Simulation summary

Task: estimate the r2SCAN+rVV10, averaged at 300 K result for Zn2GeSiAs4 (space group I-4).
Answer: mean hole mass 0.35 mₑ

Q: What does r2SCAN meta-GGA give for orthorhombic potassium iodate (space group Pnma)?
A: The formation energy is -0.96 eV per atom.
Experimentally, KIO3 (P1) has a formation enthalpy of -510.03 kJ/mol (298 K).

Q: What does DFT (PBEsol) give for trigonal Ca$_{2}$ScN$_{2}$ (calcium scandium nitride) (space group P$\bar{3}$m1)?
A: The formation energy is -1.25 eV per atom.

Q: What does r2SCAN meta-GGA give for cubic CsRbMg$_{2}$H$_{6}$ (cesium rubidium magnesium hydride) (space group Fm$\bar{3}$m)?
A: The magnetic moment is 0.00 μB per atom.

Q: What does a calculation of effective masses (r2SCAN on HSE06's structure, without spin-orbit coupling) give for cubic K$_{4}$TiO$_{4}$ (potassium titanium oxide) (space group P$\bar{4}$3m)?
A: The hole mass in the lightest direction is 29.69 mₑ, the hole mass in the heaviest direction is 29.69 mₑ, the holes' distance to the next band at their edge is 0.00 eV, the electrons' least distance to the next band, among the states near their edge is 0.90 eV and the holes' least distance to the next band, among the states near their edge is 0.00 eV.

Task: estimate the r2SCAN meta-GGA result for tetragonal LuCo$_{2}$Si$_{2}$ (lutetium cobalt silicide) (space group I4/mmm).
Answer: volume 13.9 Å³ per atom

Task: estimate the a learned potential, which relaxed it where DFT didn't result for Ti2Si2SbTe (space group P4mm).
Answer: volume, as a learned potential alone relaxes it 17.88 Å³ per atom, formation energy, as a learned potential alone relaxes it -0.544 eV per atom and energy above rivals, as a learned potential alone relaxes it 20 meV per atom

Task: estimate the G0W0@r2SCAN result for zircon-type yttrium orthovanadate (start: r²SCAN).
Answer: least direct gap by G0W0 from r2SCAN 5.16 eV and excess of the least direct gap over the band gap by G0W0 from r2SCAN 0.00 eV
In the lab, it shows a band gap of 3.8 eV.

Q: What does r2SCAN with spin-orbit coupling give for Tl3NbTe4 (space group I-43m)?
A: The share of the conduction edge's spins on one axis in r2SCAN is 100 % and the valley splitting of the valence edge in r2SCAN is 0.000 meV.

Q: What does DFT (PBE) give for tetragonal intermetallic Nb$_{2}$Pd$_{2}$Zn (space group I4/mmm)?
A: The density is 9.64 g/cm³, the energy above competing phases is -14 meV/atom, the cohesive energy is 4.88 eV/atom and the states at Fermi level is 0.50 per eV per atom.

Q: What does r2SCAN+rVV10 give for Cs2CdO2 (space group I4/mmm)?
A: The hole mass in the heaviest direction is 2.22 mₑ, the holes' distance to the next band at their edge is 0.17 eV, the electrons' least distance to the next band, among the states near their edge is 1.78 eV, the holes' least distance to the next band, among the states near their edge is 0.00 eV, the distance from the electrons' edge to the other spin's is 0.00 eV and the distance from the holes' edge to the other spin's is 0.00 eV.

Q: What does r2SCAN meta-GGA give for orthorhombic intermetallic LaAg$_{2}$ (space group Imma)?
A: The volume is 24.4 Å³ per atom.